amorphous Ga2O3, O atom (bonded to 3 Ga at 1.85 to 1.98 Å), defect-free, quenched sample 2 by LAK on r2SCAN geometries (remark: such values missed their lab check; a learned potential made the glass) => ¹⁷O C_Q 3.65 MHz
amorphous gallium zinc oxide with an atomic Ga:Zn ratio of 1:2, O atom (bonded to 1 Ga and 3 Zn; 2.78 Å from the defect) at an O vacancy (charge +2; the missing O was bonded to 1 Ga and 2 Zn; nearest metals Zn at 2.5 Å, Zn at 2.5 Å, Ga at 2.9 Å, Ga at 3.1 Å and Ga at 3.4 Å) by r²SCAN (remark: such values missed their lab check; a learned potential made the glass; includes a lasting rearrangement of the glass) => ¹⁷O C_Q -2.75 MHz, η (EFG) 0.82
amorphous InGaZnO_x (In/Ga/Zn molar ratio 2/1/2), O atom (bonded to 3 In and 1 Zn; to 3 In without the defect; 2.77 Å from the defect) at interstitial H (charge -1; as H on metal; nearest metals Zn at 1.8 Å, In at 1.9 Å, Zn at 2.4 Å, In at 3.3 Å and Zn at 3.4 Å) by r²SCAN (remark: such values missed their lab check; a learned potential made the glass; usually not the lowest form at this charge) => ¹⁷O C_Q -1.64 MHz, η (EFG) 0.81
low-density amorphous structure of InGaZnO4 at 5.24 grams per cubic centimetre, O atom (bonded to 1 In and 2 Zn; to 2 In and 2 Zn without the defect; 3.13 Å from the defect) at an O vacancy holding two H (charge 0; as two H on metals; the missing O was bonded to 1 In, 1 Ga and 1 Zn; nearest metals Ga at 1.7 Å, Zn at 1.8 Å, In at 2.7 Å, Zn at 2.8 Å and In at 3.5 Å) by LAK on r2SCAN geometries (remark: such values missed their lab check; a learned potential made the glass) => ¹⁷O C_Q 3.68 MHz
amorphous gallium zinc oxide with an atomic Ga:Zn ratio of 5:1, O atom (bonded to 3 Ga; to 2 Ga without the defect; 3.06 Å from the defect) at an O vacancy holding one H (charge -1; as H on metal; the missing O was bonded to 3 Ga; nearest metals Ga at 1.5 Å, Ga at 1.7 Å, Ga at 2.1 Å, Ga at 3.2 Å and Ga at 3.4 Å) by LAK on r2SCAN geometries (remark: such values missed their lab check; a learned potential made the glass; metals trap two of the electrons, and in HSE06 such forms are almost never as stable as charge +1) => ¹⁷O C_Q 5.33 MHz
amorphous InGaZnO_x (In/Ga/Zn molar ratio 3/1/1), O atom (bonded to 4 In at 2.11 to 2.37 Å), quenched, defect-free, sample ID 3 by r2SCAN with semicore states (remark: such values missed their lab check; a learned potential made the glass) => ¹⁷O C_Q 1.13 MHz
amorphous In-Ga oxide (In:Ga = 2:1), O atom (bonded to 2 In and 1 Ga; 3.58 Å from the defect) at an O vacancy holding one H (charge +1; as H on metal; the missing O was bonded to 1 In and 2 Ga; nearest metals Ga at 2.1 Å, Ga at 2.5 Å, In at 3.1 Å, Ga at 3.2 Å and Ga at 3.6 Å) by LAK on r2SCAN geometries (remark: such values missed their lab check; a learned potential made the glass) => ¹⁷O C_Q 3.82 MHz
amorphous InGaZnO_x (In/Ga/Zn molar ratio 1/3/6), O atom (neighbours Zn at 1.93 Å (which has 4 O), Zn at 1.97 Å (4 O), Zn at 1.98 Å (3 O), Zn at 2.01 Å (3 O); 1.94 Å from the defect) at an O vacancy holding one H (charge -1; as H on metal; the missing O was bonded to 1 Ga and 3 Zn; nearest metals Zn at 1.4 Å, Zn at 1.4 Å, Zn at 1.6 Å, Zn at 3.4 Å and Zn at 3.4 Å) by LAK on r2SCAN geometries (remark: such values missed their lab check; a learned potential made the glass; metals trap two of the electrons, and in HSE06 such forms are almost never as stable as charge +1; the sign means little, as η is near 1) => ¹⁷O C_Q -2.06 MHz, η (EFG) 0.87
amorphous InGaZnO_x (In/Ga/Zn molar ratio 2/1/1), O atom (bonded to 3 In and 1 Zn at 2.08 to 2.45 Å), quenched, defect-free, sample ID 6 by r²SCAN (remark: such values missed their lab check; a learned potential made the glass) => ¹⁷O C_Q 4.43 MHz, η (EFG) 0.57
amorphous In-Ga-Zn oxide (In:Ga:Zn = 1:1:2), O atom (of a hydroxyl; neighbours Ga at 1.88 Å (which has 4 O), In at 2.15 Å (4 O); H at 0.966 Å; 0.97 Å from the defect) at interstitial H (charge -1; as a hydroxyl; nearest metals Ga at 2.4 Å, In at 2.6 Å, Zn at 2.9 Å, Ga at 3.1 Å and Ga at 3.3 Å) by LAK on r2SCAN geometries (remark: such values missed their lab check; a learned potential made the glass; metals trap two of the electrons, and in HSE06 such forms are almost never as stable as charge +1; includes a lasting rearrangement of the glass) => ¹⁷O C_Q -7.25 MHz, η (EFG) 0.66
amorphous InGaZnO_x (In/Ga/Zn molar ratio 1/1/4), O atom (bonded to 1 Ga and 2 Zn at 1.86 to 1.98 Å), quenched, defect-free, sample ID 1 by r²SCAN (remark: such values missed their lab check; a learned potential made the glass) => ¹⁷O C_Q 5.22 MHz, η (EFG) 0.50
amorphous InGaZnO_x (In/Ga/Zn molar ratio 2/2/1), O atom (bonded to 4 In; 4.00 Å from the defect) at interstitial H (charge -1; as a hydroxyl; nearest metals Zn at 2.4 Å, In at 2.7 Å, In at 2.8 Å, Ga at 2.9 Å and In at 3.1 Å) by LAK on r2SCAN geometries (remark: such values missed their lab check; a learned potential made the glass; metals trap two of the electrons, and in HSE06 such forms are almost never as stable as charge +1) => ¹⁷O C_Q 2.08 MHz
amorphous indium gallium oxide with an atomic In:Ga ratio of 1:5, O atom (bonded to 1 In and 3 Ga at 1.93 to 2.11 Å), quenched, defect-free, sample ID 2 by HSE06 on r2SCAN geometries (remark: such values missed their lab check; a learned potential made the glass) => ¹⁷O C_Q 1.63 MHz
amorphous indium gallium oxide with an atomic In:Ga ratio of 1:1, O atom (bonded to 1 In and 2 Ga; 2.81 Å from the defect) at an O vacancy (charge 0; the missing O was bonded to 3 In; nearest metals In at 1.8 Å, In at 2.0 Å, In at 2.0 Å, Ga at 3.2 Å and In at 3.6 Å) by HSE06 on r2SCAN geometries (remark: such values missed their lab check; a learned potential made the glass) => ¹⁷O C_Q 6.32 MHz
amorphous InGaZnO_x (In/Ga/Zn molar ratio 1/3/2), O atom (bonded to 2 Ga and 1 Zn; 3.87 Å from the defect) at interstitial H (charge +1; as a hydroxyl; nearest metals Zn at 2.2 Å, Zn at 2.4 Å, Ga at 2.4 Å, Zn at 2.5 Å and Zn at 2.5 Å) by LAK on r2SCAN geometries (remark: such values missed their lab check; a learned potential made the glass) => ¹⁷O C_Q 3.70 MHz
amorphous InGaZnO_x (In/Ga/Zn molar ratio 10/1/1), O atom (bonded to 3 In and 1 Zn at 2.11 to 2.16 Å), quenched, defect-free, sample ID 1 by r2SCAN with semicore states (remark: such values missed their lab check; a learned potential made the glass) => ¹⁷O C_Q 1.76 MHz
amorphous InGaZnO_x (In/Ga/Zn molar ratio 1/4/1), O atom (bonded to 2 Ga and 1 Zn; 3.23 Å from the defect) at an O vacancy holding one H (charge +1; as H on metal; the missing O was bonded to 1 In and 2 Ga; nearest metals Ga at 1.7 Å, Ga at 1.9 Å, In at 2.2 Å, Ga at 3.4 Å and In at 3.4 Å) by HSE06 on r2SCAN geometries (remark: such values missed their lab check; a learned potential made the glass) => ¹⁷O C_Q 5.54 MHz
amorphous InGaZnO_x (In/Ga/Zn molar ratio 4/1/1), O atom (bonded to 4 In; 2.82 Å from the defect) at an O vacancy holding two H (charge 0; as two H on metals; the missing O was bonded to 3 In and 1 Zn; nearest metals In at 2.1 Å, In at 2.1 Å, In at 2.1 Å, In at 3.3 Å and In at 3.8 Å) by r²SCAN (remark: such values missed their lab check; a learned potential made the glass; includes a lasting rearrangement of the glass; the sign means little, as η is near 1) => ¹⁷O C_Q -1.97 MHz, η (EFG) 0.90
amorphous InGaZnO_x (In/Ga/Zn molar ratio 4/2/3), O atom (bonded to 3 In; 3.31 Å from the defect) at an O vacancy (charge 0; the missing O was bonded to 3 In; nearest metals In at 1.5 Å, In at 2.1 Å, In at 2.5 Å, Zn at 2.8 Å and Zn at 3.3 Å) by HSE06 on r2SCAN geometries (remark: such values missed their lab check; a learned potential made the glass) => ¹⁷O C_Q 4.71 MHz
amorphous In-Ga-Zn oxide (In:Ga:Zn = 1:2:1), O atom (bonded to 1 Ga and 2 Zn; 2.47 Å from the defect) at an O vacancy holding two H (charge +2; as one H on metal and a hydroxyl; the missing O was bonded to 1 In, 2 Ga and 1 Zn; nearest metals Ga at 1.7 Å, Ga at 2.2 Å, In at 2.4 Å, Zn at 2.5 Å and Zn at 3.6 Å) by r²SCAN (remark: such values missed their lab check; a learned potential made the glass) => ¹⁷O C_Q 4.17 MHz, η (EFG) 0.12
amorphous gallium zinc oxide with an atomic Ga:Zn ratio of 1:1, O atom (bonded to 1 Ga and 3 Zn; 3.92 Å from the defect) at interstitial H (charge -1; as H on metal; nearest metals Zn at 1.6 Å, Ga at 2.6 Å, Zn at 2.6 Å, Zn at 3.0 Å and Ga at 3.1 Å) by HSE06 on r2SCAN geometries (remark: such values missed their lab check; a learned potential made the glass; usually not the lowest form at this charge) => ¹⁷O C_Q 4.11 MHz
amorphous gallium zinc oxide with an atomic Ga:Zn ratio of 1:5, O atom (bonded to 1 Ga and 3 Zn at 1.92 to 2.15 Å), quenched, defect-free, sample ID 1 by r2SCAN with semicore states (remark: such values missed their lab check; a learned potential made the glass) => ¹⁷O C_Q -2.33 MHz